First-principles data

| formula | system | functional | remark | result |
|---|---|---|---|---|
| wurtzite ZnO (10-10) slab model (space group P63mc, 6 cation layers, no substrate) | (2×1) cell, peroxide-type oxygen coverage of 1 added O per 34 Å² on each side | r2SCAN+rVV10 | not checked against measurements | separation of cation layers 1 and 2 (layer 1 outermost, mean of the two faces) 2.779 Å; separation of cation layers 2 and 3 (layer 1 outermost, mean of the two faces) 2.792 Å; separation of cation layers 3 and 4 (layer 1 outermost, mean of the two faces) 2.796 Å |
| Pca2_1 Hf0.5Zr0.5O2 (001) slab in vacuum (6 cation layers) | P_s along c, interleaved Hf and Zr atomic layers, H⁺(ads) on the negative surface and OH⁻(ads) on the positive, 1 each per 26 Å² cell | r2SCAN+rVV10 | not checked against measurements | cation layer 1–2 spacing (numbering from the +P face) 2.429 Å; cation layer 2–3 spacing (numbering from the +P face) 2.516 Å; cation layer 3–4 spacing (numbering from the +P face) 2.517 Å; cation layer 4–5 spacing (numbering from the +P face) 2.541 Å; cation layer 5–6 spacing (numbering from the +P face) 2.498 Å |
| Pca2_1 HfO2 (101) slab in vacuum (8 cation layers) | c-axis polarization, 4 H2O added to each side of the slab, in-plane cell area 36 Å² | r2SCAN+rVV10 | not checked against measurements; it may have no barrier to the lower form; only metastable | cation layer 1–2 spacing (numbering from the +P face) 1.675 Å; cation layer 2–3 spacing (numbering from the +P face) 1.861 Å; cation layer 3–4 spacing (numbering from the +P face) 1.840 Å; cation layer 4–5 spacing (numbering from the +P face) 1.834 Å; cation layer 5–6 spacing (numbering from the +P face) 1.842 Å; cation layer 6–7 spacing (numbering from the +P face) 1.826 Å |
| a free-standing (001) film of 6 cation layers cut from α-PbO2-type (Pbcn) TiO2 | indexed on a 4.5 × 5.5 × 4.9 Å cell, bare | r2SCAN+rVV10 | not checked against measurements | separation of cation layers 1 and 2 (layer 1 outermost, mean of the two faces) 2.364 Å; separation of cation layers 2 and 3 (layer 1 outermost, mean of the two faces) 2.504 Å; separation of cation layers 3 and 4 (layer 1 outermost, mean of the two faces) 2.404 Å |
| wurtzite GaN (10-10) slab model (space group P63mc, 6 cation layers, no substrate) | 2×1 supercell, 2 HF adsorbed on each surface per 33 Å² cell | r2SCAN+rVV10 | not checked against measurements | separation of cation layers 1 and 2 (layer 1 outermost, mean of the two faces) 2.760 Å; separation of cation layers 2 and 3 (layer 1 outermost, mean of the two faces) 2.756 Å; separation of cation layers 3 and 4 (layer 1 outermost, mean of the two faces) 2.755 Å |
| freestanding Ga2O3 membrane with (001) faces and 6 cation layers, taken from the β polymorph (C2/m) | indices based on a 12.2 × 3.0 × 5.8 Å unit cell, 2×1 supercell, coverage of 2 NH3 per 37 Å² on each side | r2SCAN+rVV10 | not checked against measurements; sensitive to the arrangement of H | interlayer spacing between cation layers 1 and 2 (numbered from the surface with the higher vacuum level) 2.715 Å; interlayer spacing between cation layers 2 and 3 (numbered from the surface with the higher vacuum level) 2.930 Å; interlayer spacing between cation layers 3 and 4 (numbered from the surface with the higher vacuum level) 2.713 Å; interlayer spacing between cation layers 4 and 5 (numbered from the surface with the higher vacuum level) 2.930 Å; interlayer spacing between cation layers 5 and 6 (numbered from the surface with the higher vacuum level) 2.714 Å |
| unsupported 5-cation-layer slab model of the (100) surface of cubic fluorite CeO2 (Fm-3m) | unpassivated | r2SCAN+rVV10 | not checked against measurements | separation of cation layers 1 and 2 (layer 1 outermost, mean of the two faces) 2.748 Å; separation of cation layers 2 and 3 (layer 1 outermost, mean of the two faces) 2.726 Å |
| a free-standing (100) film of 6 cation layers cut from polar orthorhombic (Pca21) ZrO2 | polar axis c, bare | r2SCAN+rVV10 | not checked against measurements | separation of cation layers 1 and 2 (layer 1 outermost, mean of the two faces) 2.670 Å; separation of cation layers 2 and 3 (layer 1 outermost, mean of the two faces) 2.660 Å; separation of cation layers 3 and 4 (layer 1 outermost, mean of the two faces) 2.653 Å |
| unsupported ultrathin film of alpha-phase Al2O3 (corundum, R-3c) consisting of 6 cation layers parallel to (11-20) | indices based on a 4.8 × 4.8 × 13.0 Å unit cell, F substituted for 2 O per 36 Å² on each face, 2 F per O removed | r2SCAN+rVV10 | not checked against measurements | separation of cation layers 1 and 2 (layer 1 outermost, mean of the two faces) 2.390 Å; separation of cation layers 2 and 3 (layer 1 outermost, mean of the two faces) 2.375 Å; separation of cation layers 3 and 4 (layer 1 outermost, mean of the two faces) 2.376 Å |